Task: estimate the r2SCAN meta-GGA result for KO3Cl (Pnma) ([001]–[100] shear strain: +6.75%).
Answer: electron band mass 3.62 m₀

Task: estimate the DFT (PBE) result for ordered AlTa0.5Nb0.5O4 (Cm).
Answer: electron band mass 1.41 m₀

Q: What does DFT (PBE) give for double perovskite Cs2NaBiI6 (-1.5% equibiaxial strain in (111)) (remark: doubtful)?
A: The electron band mass is 0.33 m₀.

Task: estimate the PBE+D3(BJ) result for ordered In0.5Ga0.5AlO3 (R3).
Answer: electron band mass 0.28 m₀

Q: What does DFT (PBEsol) give for Cd5ZnS5Se (P3m1)?
A: The electron band mass is 0.11 m₀.

Q: What does DFT (PBEsol) give for GaAl6PAs6 (Imm2) ([010]–[100] shear strain: +4.5%) (remark: doubtful)?
A: The electron band mass is 0.44 m₀.

Q: What does PBE+D3 give for Be3CdS3Se (R3m)?
A: The electron band mass is 0.41 m₀.

Task: estimate the DFT-LDA result for scandium tantalate (Pnc2).
Answer: electron band mass 1.34 m₀